Computed values

The reaction In-O-H* + Hf(NMe2)4 → In-O-Hf(NMe2)3* + HNMe2 (next cycle's ligand exchange; following O-H* + InMe3 → O-InMe2* + CH4 and then O-InMe2* + H2O → O-InMe(OH)* + CH4 and then O-InMe(OH)* + H2O → O-In(OH)2* + CH4; the grafted In is bonded to one O and one OH of the surface) on α-cristobalite SiO2(101) with 4.9 single silanols per nm² (1.63 nm² cell) was studied in HSE06-D3(BJ)//r²SCAN+rVV10 (remark: not checked against measurements), where its ΔE_ads before reaction (negative if bound) equals -2.21 eV, its E(separated products) − E(separated reactants) equals -1.41 eV, its reaction energy for the lowest-energy site found, between separated reactants and separated products equals -1.72 eV, its E(adsorbed products) − E(separated reactants), before desorption equals -2.82 eV and its product desorption energy equals 1.41 eV. Within ωB97M-V//r²SCAN+rVV10 with a CCSD(T) cluster correction, the reaction NH3(g) + H* → NH2* + H2(g) (exchange with a surface group; the two bonds swap partners) at a surface Si atom at a step's edge on hydrogen-covered (000-1) face of 4H-SiC with bilayer-high surface steps (2.62 nm² cell) (remark: not checked against measurements) is found to have a ΔE_ads before reaction (negative if bound) of -0.24 eV, an E(separated products) − E(separated reactants) of -0.37 eV, an E(adsorbed products) − E(separated reactants), before desorption of -0.44 eV and a product desorption energy of 0.07 eV. Within HSE06-D3(BJ)//r²SCAN+rVV10, the reaction SnH4(g) + H* → SnH3* + H2(g) (exchange with a surface group; the two bonds swap partners) at a surface Ge atom on H-covered Ge(111) (1.25 nm² cell) (remark: not checked against measurements) is found to have a ΔE_ads before reaction (negative if bound) of -0.27 eV and a reaction energy for the lowest-energy site found, between separated reactants and separated products of -0.80 eV. Within HSE06-D3(BJ)//r²SCAN+rVV10, the reaction SiCl4(g) + H* → SiCl3* + HCl(g) (exchange with a surface group; the two bonds swap partners) at a surface Ge atom next to Ge on H-covered Si(001)-2×1 (2.36 nm² cell) (remark: not checked against measurements) is found to have a ΔE_ads before reaction (negative if bound) of -0.44 eV and an E(separated products) − E(separated reactants) of 0.02 eV. The reaction SiH2Cl2(g) → SiH2Cl* + Cl* (dissociative adsorption; the two halves go to the two atoms of one dimer) at whichever two nearby dimer atoms give the lowest path (bare Si and bare Si) on clean Si(001)-2×1, strained by −3.0% in its plane (2.22 nm² cell) was studied in RPBE//r²SCAN+rVV10 (remark: not checked against measurements), where its ΔE_ads before reaction (negative if bound) equals 0.11 eV and its E(product) − E(separated reactants) equals -1.43 eV. The etch step (*N)2SiF2 + FNO(g) → (*N)SiF3 + *N(NO) (FNO breaking the Si-N back bond; once the site has reacted with 1 HF; the site also has a dative bond to *NH2) on β-Si3N4(0001) terminated with 6.0 NH2/nm² and 6.0 NH/nm² (1.50 nm² cell) was studied in rev-vdW-DF2//r²SCAN+rVV10 (remark: not checked against measurements), where its adsorption energy of the reactant in the initial state, negative when bound equals -0.41 eV and its energy of the product relative to the separated reactants equals -0.53 eV. The reaction O-H* + TiCl4 → O-TiCl3* + HCl (first ligand exchange) on hydroxylated anatase TiO2(001) surface with a terminal OH density of 4.7 nm⁻² (1.28 nm² cell) was studied in ωB97M-V//r²SCAN+rVV10 (remark: not checked against measurements; a more strongly bound state lies off this path), where its ΔE_ads before reaction (negative if bound) equals -0.86 eV. Within rev-vdW-DF2//r²SCAN+rVV10, the ligand transfer F* + AlCl(CH3)2 → Cl* + AlF(CH3)2, which hands Cl to a top Hf atom (originally bonded to 5 F and 3 O; already with 2 Cl in place of as many F; already 2.8 Å from its original site) on fluorinated m-HfO2(-111) with 18.3 F/nm² (1.31 nm² cell) (remark: not checked against measurements; the starting surface has a lower form; the surface is metastable, as it has a lower form) is found to have an adsorption energy of the reactant in the initial state, negative when bound of -1.16 eV, an energy of reaction between the separated reactants and the separated products of -0.08 eV, an energy of the adsorbed products relative to the separated reactants, before desorption of -1.46 eV and an E_des of the gaseous product of 1.38 eV. The reaction H2(g) → H* + H* (dissociative adsorption; H goes to the Ga adatom and H to the Ga rest atom) at an adatom and the nearest rest atom (bare Ga and bare Ga) on clean GaN(0001)-(2×2) with Ga adatoms (1.05 nm² cell) was studied in rev-vdW-DF2//r²SCAN+rVV10 (remark: not checked against measurements), where its ΔE_ads before reaction (negative if bound) equals -0.11 eV and its E(product) − E(separated reactants) equals -1.08 eV. The reaction N-H* + HfCl4 → N-HfCl3* + HCl (first ligand exchange) on AlN(10-10) surface terminated by one NH2 per top-layer Al and one H per top-layer N (0.93 nm² cell) was studied in HSE06-D3(BJ)//r²SCAN+rVV10 (remark: not checked against measurements), where its ΔE_ads before reaction (negative if bound) equals -2.46 eV and its reaction energy for the lowest-energy site found, between separated reactants and separated products equals -0.83 eV.